{"formula": "W5Mo", "sg": "Cmmm", "case": "(010) surface, 4.5 Å film", "xc": "PET-OMAD-S (machine-learned potential)", "surface formation energy [J m-2]": 3.3}
{"formula": "ZrTiSi2", "sg": "Pmn21", "case": "(100) surface, 5.6 Å film", "xc": "r²SCAN", "remark": "doubtful: it includes the strain energy of another functional's geometry", "surface formation energy [J m-2]": 1.9}
{"formula": "ferroelectric orthorhombic hafnium dioxide(100) slab", "case": "t_film = 5.2 Å", "xc": "PBE", "remark": "doubtful: it includes the strain energy of another functional's geometry", "surface formation energy [J m-2]": 1.2}
{"formula": "θ-aluminium oxide(110) slab", "case": "t_film = 11.4 Å", "xc": "PBE", "surface formation energy [J m-2]": 1.9, "expt.": "Al2O3 (phase not stated): mean surface energy = 0.905 J/m² (polycrystal)"}
{"formula": "Nb6AsP5(010) slab", "sg": "Imm2, #44", "case": "t_film = 5.0 Å", "xc": "SevenNet-l3i5 (machine-learned potential)", "surface formation energy [J m-2]": 2.5}
{"formula": "CeCu2Ge2(100) slab", "sg": "I4/mmm, #139", "case": "t_film = 6.2 Å", "xc": "MACE-MPA-0 (machine-learned potential)", "surface formation energy [J m-2]": 1.3}
{"formula": "ZrSiC2(11-20) slab", "sg": "R3m, #160", "case": "t_film = 9.9 Å", "xc": "PBEsol", "remark": "doubtful: it includes the strain energy of another functional's geometry", "surface formation energy [J m-2]": 1.5}
{"formula": "Mg2ZnO3(10-10) slab", "sg": "P-3m1, #164", "case": "t_film = 5.2 Å", "xc": "rigid-ion Morse (force field)", "surface formation energy [J m-2]": 2.6}
{"formula": "β-cristobalite silicon dioxide(110) slab", "sg": "I-42d, #122", "case": "t_film = 5.3 Å", "xc": "PET-OMat-S (machine-learned potential)", "surface formation energy [J m-2]": 1.2, "expt.": "SiO2 (amorphous): mean surface energy = 0.26 J/m² (siloxane (Si-O-Si) surface)"}
{"formula": "K4ZnPAs(11-20) slab", "sg": "R3m, #160", "case": "t_film = 8.5 Å", "xc": "PW91", "remark": "doubtful: it includes the strain energy of another functional's geometry", "surface formation energy [J m-2]": 0.4}
{"formula": "orthorhombic zinc germanium dinitride(010) slab", "sg": "Pna21, #33", "case": "t_film = 9.6 Å", "xc": "PBE", "remark": "doubtful: it includes the strain energy of another functional's geometry", "surface formation energy [J m-2]": 1.6}
{"formula": "RhCo2Pt3", "sg": "P4/mmm", "case": "(101) surface, 5.3 Å film", "xc": "PBE", "surface formation energy [J m-2]": 1.9}
{"formula": "TiNiSi2(100) slab", "sg": "Pmn21, #31", "case": "t_film = 5.7 Å", "xc": "PBEsol", "surface formation energy [J m-2]": 1.7}
{"formula": "Mg2Cu(010) slab", "sg": "Fddd, #70", "case": "t_film = 4.5 Å", "xc": "r²SCAN", "surface formation energy [J m-2]": 1.1}
{"formula": "Nb2AsP", "sg": "Imm2", "case": "(010) surface, 3.4 Å film", "xc": "CHGNet 0.3.0 (machine-learned potential)", "surface formation energy [J m-2]": 1.4}
{"formula": "TiMoCu2(010) slab", "sg": "Pmn21, #31", "case": "t_film = 9.6 Å", "xc": "vdW-DF", "surface formation energy [J m-2]": 1.3}
{"formula": "rock-salt ZrN", "sg": "Fm-3m", "case": "(001) surface, 6.8 Å film", "xc": "rVV10", "remark": "doubtful: it includes the strain energy of another functional's geometry", "surface formation energy [J m-2]": 1.6}
{"formula": "LiRh(11-20) slab", "sg": "P-6m2, #187", "case": "t_film = 3.9 Å", "xc": "PBE", "remark": "doubtful: it includes the strain energy of another functional's geometry", "surface formation energy [J m-2]": 1.6}
{"formula": "HfMoN2(11-20) slab", "sg": "P-6m2, #187", "case": "t_film = 5.4 Å", "xc": "PET-MAD-S 1.6 (machine-learned potential)", "surface formation energy [J m-2]": 1.2}
{"formula": "PdAg2(100) slab", "sg": "C2/m, #12", "case": "t_film = 6.9 Å", "xc": "SevenNet-0 (machine-learned potential)", "surface formation energy [J m-2]": 1.0}
{"formula": "PbSnSb2", "sg": "R3m", "case": "(11-20) surface, 6.2 Å film", "xc": "LDA", "surface formation energy [J m-2]": 0.4}
{"formula": "InAlO3(10-10) slab", "sg": "P63/mmc, #194", "case": "t_film = 8.5 Å", "xc": "MACE-MPA-0 (machine-learned potential)", "surface formation energy [J m-2]": 0.9}
{"formula": "PtPdSi2", "sg": "Pmn21", "case": "(100) surface, 3.5 Å film", "xc": "MACE-MPA-0 (machine-learned potential)", "surface formation energy [J m-2]": 1.1}
{"formula": "tetragonal strontium nickel molybdate(100) slab", "case": "t_film = 11.1 Å", "xc": "MACE-MPA-0 (machine-learned potential)", "remark": "not the ground state", "surface formation energy [J m-2]": 1.0}